According to HSE06 ΔSCF on r²SCAN+rVV10 geometries, a C atom (bonded to 3 H and N; one of 6 alike) of intact adsorbed ZrCp(NMe2)3 on bare Ge(100), with buckled dimers (p(2×2)) (coverage 0.78 per nm²) (remark: its lab check passed, but had no case like this) has a C 1s BE (vs. E<sub>vac</sub> of the adsorbate-free surface, one-point calibration to experiment) of 290.83 eV.

At the PBEsol ΔSCF on r²SCAN+rVV10 geometries level, a C atom (in C9H17N2Zr; bonded to 3 H and N; 1.8 Å above the adsorbate-free surface's top heavy atom; one of 3 alike) of the adsorbed product of the step O-H* + ZrCp(NMe2)3 → O-Zr(C5H5)(NMe2)2* + HNMe2 on hydroxylated (111) surface of bixbyite-type In<sub>2</sub>O<sub>3</sub> with a bridging OH coverage of 3.4 nm⁻² (θ = 0.56 nm⁻²) (remark: its lab check passed, but had no case like this; the product may have lower forms) shows a C 1s BE (vs. E<sub>vac</sub> of the adsorbate-free surface, one-point calibration to experiment) of 289.82 eV.

According to PBEsol ΔSCF on r²SCAN+rVV10 geometries, a C atom (bonded to H and 2 C, and to Ir of the surface; one of 3 alike) of intact adsorbed CpH on Ir(111) with a quarter monolayer of O adsorbed at fcc hollows in a (2×2) pattern (θ = 0.98 nm⁻²) (remark: its lab check passed, but had no case like this; a bond of the surface opens) has a C 1s core-level binding energy relative to E<sub>F</sub> (calibrated against one experimental peak) of 283.93 eV.

According to HSE06 ΔSCF on r²SCAN+rVV10 geometries, a C atom (in C8H20N2OTa; bonded to 3 H and C; C-C 1.52 Å) of the adsorbed product of the step O-Ta(NtBu)(NEt2)2* + H2O → O-Ta(NtBu)(NEt2)(OH)* + HNEt2 (earlier: Ta(NtBu)(NEt2)3 binds at O-H and loses NEt2 as HNEt2) on am-Ta<sub>2</sub>O<sub>5</sub> with a surface OH concentration of 4.7 per nm² (θ = 0.79 nm⁻²) (remark: its lab check passed, but had no case like this; one small patch, and a learned potential made the glass; the surface is metastable, as it has a lower form; the product may have lower forms) has a C 1s BE (vs. E<sub>vac</sub> of the adsorbate-free surface, one-point calibration to experiment) of 289.75 eV.

According to HSE06 ΔSCF on r²SCAN+rVV10 geometries, a C atom (bonded to H, O and 2 C) of intact adsorbed iPrOH on ZnO(10-10) (wurtzite), fluorinated, 11.9 F per square nanometre (θ = 0.75 nm⁻²) (remark: its lab check passed, but had no case like this; the surface is metastable, as it has a lower form; a bond of the surface opens) has a C 1s BE (vs. E<sub>vac</sub> of the adsorbate-free surface, one-point calibration to experiment) of 293.43 eV.

According to r²SCAN ΔSCF on r²SCAN+rVV10 geometries, a C atom (bonded to 3 H and C; 3.3 Å above the adsorbate-free surface's top heavy atom) of intact adsorbed acetylacetone (enol) on hydroxylated α-Al<sub>2</sub>O<sub>3</sub>(1-102) surface with 4.1 terminal and 4.1 bridging OH groups per nm² (θ = 0.82 nm⁻²) (remark: at best metastable, as a reacted form is lower) has a C 1s BE (vs. E<sub>vac</sub> of the adsorbate-free surface, one-point calibration to experiment) of 290.94 eV.

According to r²SCAN ΔSCF on r²SCAN+rVV10 geometries, a C atom (bonded to H, 2 C and Ru; one of 8 alike) of intact adsorbed RuCp2 on clean Si<sub>0.5</sub>Ge<sub>0.5</sub>(100)-p(2×2) with buckled dimers (θ = 0.82 nm⁻²) (remark: its lab check passed, but had no case like this; one random arrangement of the alloy; partly dissociated, with a bond stretched by over 18%; less sure, as electrons probably drifted into a level that the hole pulls down) has a C 1s BE (vs. E<sub>vac</sub> of the adsorbate-free surface, one-point calibration to experiment) of 290.07 eV.

According to r²SCAN ΔSCF on r²SCAN+rVV10 geometries, a C atom (bonded to 2 H, and to O and Hf of the surface) of intact adsorbed CH2 on OH-terminated m-HfO<sub>2</sub>(-111) (terminal OH: 2.3 nm⁻², bridging OH: 2.3 nm⁻²) (θ = 0.76 nm⁻²) (remark: its lab check passed, but had no case like this; at best metastable, as a reacted form is lower; a bond of the surface opens) has a C 1s BE (vs. E<sub>vac</sub> of the adsorbate-free surface, one-point calibration to experiment) of 289.27 eV.